DFT results

1. orthorhombic Hg3Cd3Mg2S8 (space group P222, #16): PET-OMAD-S+D3(BJ) (machine-learned potential) ΔE_f -0.71 eV/atom
2. hexagonal MgB2, uniaxial ε_[1-100] = +4.5%, ε_⊥ = 0: r²SCAN DOS at the Fermi level 0.222 states/eV per atom, average v_F 8.774 10⁵ m/s, strain energy 24.88 meV per atom, uniaxial tensile stress (negative in compression) 18.10 GPa
3. trigonal GaIn3Se4 (space group P3m1, #156), shear strain of +1.8% between the [1-100] and [0001] directions: MACE-MPA-0+D3(BJ) (machine-learned potential) strain energy 0.261 meV per atom, shearing stress 0.163 GPa
4. PtSnS4, two-dimensional crystal: HSE06 ionisation energy 6.75 eV